Computed values

We ran r²SCAN+rVV10 shifted to the HSE06 gap on C<sub>26</sub>H<sub>24</sub>Br<sub>2</sub>CuN<sub>4</sub>O<sub>8</sub> (P-1) and found that its index of refraction at 589 nm along a principal axis tilted 34° from b is 1.63, its n at 589 nm along the indicatrix axis 38° from the crystallographic c axis is 1.71 and its refractive index at 589 nm in a direction 31° from the a axis is 1.91. We ran r²SCAN+U shifted to the HSE06 gap on BeMnPaO<sub>5</sub> (beryllium manganese protactinium oxide) (C2/c) and found that its refractive index at 589 nm in a direction 9° from the a axis is 2.13, its refractive index n<sub>b</sub> at 589 nm is 2.21 and its refractive index at 589 nm approximately along c* is 2.28. When TmBr2F (Immm) is calculated with r²SCAN+rVV10 shifted to the HSE06 gap, the RI at 589 nm (along a) is 1.91, the refractive index n<sub>b</sub> at 589 nm is 1.67 and the RI at 589 nm (along c) is 1.85. We ran r²SCAN+U shifted to the HSE06 gap on Sr<sub>2</sub>ZrWO<sub>6</sub> (strontium zirconium tungsten oxide) (P-1) and found that its index of refraction at 589 nm along a principal axis tilted 11° from b is 2.39, its refractive index at 589 nm in a direction 10° from the a axis is 2.40 and its refractive index at 589 nm approximately along c* is 2.53.